DFT results

According to r²SCAN, HfZrMo₂Si₂ [Cm, #8] has a mean distance between the molybdenum site and the 15 closest atoms of 3.044 Å.